Simulation summary

At the revTPSS level, tetragonal Nb2Ru4LiIn (space group P4/mmm, #123) (remark: doubtful: it includes the strain energy of another functional's geometry) shows a mixing enthalpy with respect to Fm-3m NbRu2Li and Fm-3m NbRu2In of 31.91 meV per atom.